Simulation summary

| crystal | space group | system | theory | remark | result |
|---|---|---|---|---|---|
| Ga2Ni5Sb | I4/mmm, No. 139 | (100) face, 3.7 Å thick film | DFT-PBEsol | - | surface energy 1.6 J/m² |
| Ga2SSe2 | I4_1md, No. 109 | Ge atom occupying a Ga lattice site, 1 out of 12 | DFT-PBEsol | doubtful | net spin moment of the cell 0.333 μB; largest spin moment on one atom 0.053 μB |